First-principles data

La₅Te₅S₂ (C2/m), V_S⁰ center, S-rich by r2SCAN+rVV10 → ΔEf 5.1 eV
YLuO₃ (Pnma) by DFT-r2SCAN → ε_elec from r2SCAN 4.15
PdGeS (Pca2₁) by HSE06 with spin-orbit coupling → computed electronic band gap 0.5 eV
ZnCu₂Zr (Fm-3m), (110) facet by DFT-r2SCAN → r2SCAN-calculated energy of nondissociative adsorption of H₂O -1.11 eV
Ga₄GeS₄ (Pa-3) by DFT-r2SCAN → electron effective mass for density of states calculations 0.21 m_0, hole DOS mass 2.11 m_0, minimum energy separation to the next conduction band for states near the CBM 0.20 eV, lightest principal electron mass 0.22 m_0, largest principal value of the conduction-band effective mass tensor 0.22 m_0, absolute CBM offset between spin channels 0.00 eV
Ni31Si12 (P321), interstitial C by DFT-r2SCAN → single-atom carbon binding energy in the host -1.67 eV, volume occupied by a single inserted C atom 8.0 Å3, change in total magnetic moment of the cell on adding one C atom 0.00 Bohr magnetons
tetragonal strontium magnesium tungstate by HSE06 with spin-orbit coupling where it matters, at 300 K → conduction-band DOS effective mass from HSE06 3.93 m_0
NiTaSi (Pnma) by r2SCAN+rVV10 → bulk modulus B0 243 GPa
Ru₂MgSb (Fm-3m), (210) facet by DFT-PBEsol → work function φ 4.1 eV
AlSc₂ (P6₃/mmc) by DFT-r2SCAN (remark: the magnetic order is undecided) → magnetic moment per atom 0.3 Bohr magnetons per atom
TbSeO₃F (P2₁/m), (100) facet by HSE06, as a correction to r2SCAN (remark: about 0.5 eV more on a face of like energy; 4f levels left out) → HSE06 electron affinity 2.49 eV, ionisation potential at the HSE06 level 8.11 eV
ScTe2 (P-3m1) by vdW-DF3-opt2 → E_form -0.9 eV/atom
Ga8O5(BO4)(BO3)3 (Cm) by DFT-r2SCAN → volume 11 A^3/atom
Ba2V2O7 (P-1), Sb on V's site by the study of a defect in HSE06 (with r2SCAN's lattice and size correction) → HSE06 donor ionization energy 4.55 eV, HSE06 acceptor ionisation energy of the defect, measured from the top of the valence band 4.18 eV, depth of the deepest CTL from the closest band edge (HSE06 hybrid functional) 1.09 eV
Nb₃Se₂ (I4/mmm) by rev-vdW-DF2 → E_form -0.6 eV/atom
PdMgY (P-62m) by RPBE (remark: +0.48 eV on another face) → ΔE(*H) − ΔE(*CO) (GGA-RPBE) 1.15 eV
Sr23CaSn4O32 (Cmmm) by r2SCANh → computed electronic band gap 3.8 eV
Sr3Si4 (Immm) by DFT-r2SCAN → E_form -0.5 eV/atom
Ag2CdGeS4 (Pmn21) by r2SCAN+rVV10 → weighted surface energy γ̄ (Wulff shape) 0.46 J m⁻²
NiYCa (Cmcm) by DFT-r2SCAN → magnetic moment per atom 0.0 Bohr magnetons per atom
TiAl₄O₈ (C2/m) by DD-r2SCANH → excess of the smallest direct bandgap over the fundamental bandgap at the DD-r2SCANH level 0.02 eV
Zn₁₂Mg₃CaSe₁₆ (I-4m2) by r2SCANh → volume 24 A^3/atom
tetragonal barium carbodiimide, (112) facet by DFT-r2SCAN → VBM depth below vacuum 3.8 eV
Sn₃As₂Te₆ (R-3m) by r2SCAN+rVV10 → magnetic moment per atom 0.0 Bohr magnetons per atom
MoNiP (Pnma), (110) surface, no spin by DFT-r2SCAN → work function φ 4.7 eV
Ti3AlC2 (P63/mmc), (10-10) surface by r2SCAN+rVV10 → surface energy σ 2.4 J m⁻²
Sb3Te2 (R-3m) by DFT-r2SCAN → crystal density 6.43 g/cm^3, signed distance to the hull of all other phases (positive above) 43 meV/atom, cohesive energy (E_coh) 2.48 eV/atom, N(EF) 0.50 per eV per atom
Ti₇Nb₈C₁₆Bi (P-1) by DFT-r2SCAN → E_form -0.6 eV/atom
thorium monophosphide (Fm-3m), (100) facet by DFT-r2SCAN → surface energy σ 0.9 J m⁻²
LaAsO4 (P21/c), (110) surface by r2SCAN+rVV10 → surface energy σ 0.8 J m⁻²
ordered CdSe₀.₂₅S₀.₇₅ (Pmn2₁) by r2SCAN+rVV10 → shallow-donor binding energy in the hydrogenic effective-mass approximation 25.6 meV, effective Bohr radius of a hydrogenic donor 31.3 Å, static relative permittivity εr screening a point charge 9.0
CuNiFeGe₂ (Pmma) by DFT-r2SCAN (remark: with most of the surface rearranged) → elongation of the equilibrium crystal shape 1.03, Wulff shape flatness 1.01, weighted surface energy γ̄ (Wulff shape) 1.424 J m⁻², energy of formation for a particle 5 nanometres in size 0.060 eV/atom, sphericity of the Wulff shape 0.97